Calculated properties

crystal & space group & system & method & remark & result \\
\hline
the gas-phase reaction Hf(OMe)4 + NH3 → Hf(NH2)(OMe)3 + MeOH & - & - & PBE0-D3(BJ) & not checked against measurements & molar enthalpy of reaction, Δ_rH_m, at 298 K 70.3 kJ/mol; ΔrS(298 K, 1 bar) 42 J/(mol K) \\
freestanding corundum-type Al2O3 (α phase, R-3c) nanosheet with (11-20) faces and a thickness of 3 cation layers & - & bare slab, Miller indices for a 4.8 × 4.8 × 13.0 Å cell & HSE06 on r²SCAN+rVV10 geometries & not checked against measurements; it may have no barrier to the lower form; only metastable; the k-mesh can miss a band edge & energy from the valence band maximum to the vacuum level (average of both surfaces) 8.00 eV; EA (average of both surfaces) 3.04 eV; theoretical band-gap energy (counting any surface states) 4.96 eV \\
XeF2 on a chlorinated rutile TiO2(110) slab with 2.6 terminal and 2.6 bridging Cl per square nanometre & - & intact molecule, surface coverage 0.87 nm^-2 & HSE06-D3//r²SCAN+rVV10 & not checked against measurements; depends on the slab's thickness; at best metastable, as a reacted form is lower in r2SCAN+rVV10 & adsorption energy (negative if bound) -1.10 eV \\
amorphous SiO2 with 4.1 OH per nm² & - & reaction O-H* + (O)2Hf(NEtMe)2* → (O)3Hf(NEtMe)* + HNEtMe (later ligand exchange; following O-H* + Hf(NEtMe)4 → O-Hf(NEtMe)3* + HNEtMe and then O-H* + O-Hf(NEtMe)3* → (O)2Hf(NEtMe)2* + HNEtMe; the grafted Hf is bonded to two O of the surface), 1.45 nm² cell & rev-vdW-DF2//r²SCAN+rVV10 & not checked against measurements; one patch of a glass that a learned potential made & reaction energy to separated products at the most favourable site found 0.14 eV \\
amorphous In-Ga-Zn-O (In:Ga:Zn = 1:2:1) & - & O atom (bonded to 2 In and 1 Ga; to 2 In and 2 Ga without the defect; 2.67 Å from the defect) at interstitial H (charge -1; as H on metal; nearest metals Ga at 1.6 Å, Zn at 2.1 Å, Ga at 2.7 Å, Ga at 3.1 Å and Ga at 3.2 Å) & r²SCAN & not checked against measurements; a learned potential made the glass; usually not the lowest form at this charge; includes a lasting rearrangement of the glass; without the cell's charged background, about 0.2 eV higher per unit of positive charge; with the core hole its sign may differ & O 1s BE shift (initial state only) vs. mean O BE of the defect-free film -0.09 eV; initial-state contribution to the O 1s binding energy shift, referenced to the same atom with no defect present -0.28 eV \\
Cu(111) (clean surface) & - & ordered monolayer of the phosphonic acid C18H39O3P (R-PO(OH)2 → RPO3H* + ½ H2, R = octadecyl), Γ = 5.21 molecules nm⁻², 2/cell & optB88-vdW on rev-vdW-DF2 geometries & this kind of calculation missed its lab check; such changes were mostly too negative; noisy by about 0.05 eV & work function change upon coating -1.02 eV \\
additional tin atom in the amorphous Al2O3 matrix & - & total charge +1, EF halfway between the band edges, sample mean over cells with the metal at each cell's lowest-energy site & HSE06 on r²SCAN geometries & not checked against measurements; a learned potential made the glass & E_sol vs. isolated Sn atom -0.71 eV \\
interstitial O in non-crystalline In-Zn oxide of metal ratio In:Zn = 1:3 & - & - & HISS & a learned potential made the glass; not checked against measurements, and a related check on crystals missed & site-to-site standard deviation of the 0/-2 thermodynamic transition level 0.16 eV; std. dev. among sites of the 0/-2 transition energy level w.r.t. the VBM 0.18 eV \\
ferroelectric LiTaO3 & R3c & Sn on Li's site & DD-RSH-CAM & - & transition level ε(3+/+) measured from the VBM 4.93 eV; transition level ε(3+/+) measured down from the CBM 1.69 eV \\
gas-phase dissociative ionization e⁻ + EtNH2 → NHEt + H⁺ + 2 e⁻ & - & parent molecule: ethylamine & PBE0-D3(BJ)//ωB97X-D3(BJ) & - & Eth (thermochemical, 0 K) 17.68 eV \\
atomic I surface species on the Al-terminated (110) face of Al3Ti & - & - & detailed balance with unit sticking on r²SCAN+rVV10//rev-vdW-DF2 & the same calculation in rev-vdW-DF2 missed its lab check on binding energies & log10 k_des (s⁻¹) at 200 °C -15.0; log10 k_des (s⁻¹) at 300 °C -9.9; log10 k_des (s⁻¹) at 400 °C -6.4 \\
amorphous Ta2O5 with 4.7 OH per nm² & - & reaction O-H* + Hf(NMe2)4 → O-Hf(NMe2)3* + HNMe2 (Hf(NMe2)4 = tetrakis(dimethylamido)hafnium) at a full inhibitor layer of trimethoxy(propyl)silane (bound by Si(nPr)(OMe)3 + H* → SiC5H13O2* + CH4O; 1.6 per nm²), 1.27 nm² cell, gas at 10 Pa & transition-state theory on ωB97M-V//r²SCAN+rVV10 & not checked against measurements; one patch of a glass that a learned potential made; other bonds change too; the slab has a lower form; with estimated vibrations & log10 of the backward rate constant (s⁻¹) at 250 °C 6.7; log10 of the reactive uptake coefficient at 250 °C 0.0 \\
gas-phase reaction AlCl3(NH2Me) → AlCl3 + MeNH2 & - & - & ωB97M-V//PBE0-D3(BJ) & this method missed its lab check & enthalpy of bond dissociation at 298 K 173.1 kJ/mol; Gibbs free energy of reaction at 298 K and 1 bar 127 kJ/mol; Gibbs free energy of reaction at 500 K and 1 bar 94 kJ/mol; Gibbs free energy of reaction at 700 K and 1 bar 62 kJ/mol \\
first transition state in the aqueous cleavage of the Ge-O bond of Ge(OH)2F-OSiH3 (a cluster model of SiGe's oxide) by F⁻ & - & 3 further explicit waters, etchant at 1 mol/L, associative path; at this point: Ge-F forms & ωB97M-V/SMD//B3LYP-D4 & - & Wiberg bond order (WBO) of the germanium–oxygen bond to the leaving group 0.75; IAO-derived charge of the germanium center 1.82 e; net atomic charge of the leaving O from IAO population analysis -0.97 e; Ge-F WBO (bond being formed) 0.07 \\
the gas-phase abstraction Rh(MeCp)(chd) + H → Rh(cyclo[C(CH2)CHCHCHCH])(chd) + H2 & - & chd: 1,3-cyclohexadiene & ωB97M-V//ωB97X-D3(BJ) & this method missed its lab check on transition metals' reaction enthalpies & H(products) − H(reactants) at 298 K -47.1 kJ/mol; ΔGr at 1 bar and 100 °C -54.0 kJ/mol; ΔGr at 1 bar and 200 °C -56.0 kJ/mol; ΔGr at 1 bar and 300 °C -58.2 kJ/mol; ΔGr at 1 bar and 400 °C -60.5 kJ/mol \\
O-vacancy defect near the interface of an amorphous HfO2 film on amorphous InGa3Zn2O8 & - & 0.2 Å into the amorphous HfO2 from interface 1, total charge +2, reaction: H in the O vacancy + H on a nearby anion → the vacancy + H2 & HISS + transition-state theory with a kT/h prefactor & one path at one site in one model; an end point may not be fully relaxed; the reactants have a lower arrangement; not checked against measurements & log10 of the ZPE-corrected forward rate constant in s⁻¹ at 125 °C 10.5; log10 of the ZPE-corrected forward rate constant in s⁻¹ at 400 °C 11.7 \\